Computed values

Nb3Cr3BP2 (P-62m); r2SCAN; formation enthalpy -0.64 eV/atom